Calculated properties

| Formula | Symmetry | Case | Functional | Remark | Result |
|---|---|---|---|---|---|
| N adsorbed on free-standing monolayer 1T-SnS2 | - | - | r2SCAN+rVV10 + spin-orbit coupling | the same atoms are lower as another defect; such values missed their lab check | (0/-) defect level above the top of the valence band 1.66 eV; (0/-) defect level below the bottom of the conduction band 0.30 eV; charge-state transition energy E(0/-1) on the absolute vacuum scale -5.45 eV |
| ZrO2 | Pca21 | interstitial As | HSE | a lower state may be missing; the host's gap may be too narrow; this method missed its lab check | (3+/+) defect level above the top of the valence band 3.22 eV; (3+/+) defect level below the bottom of the conduction band 2.31 eV |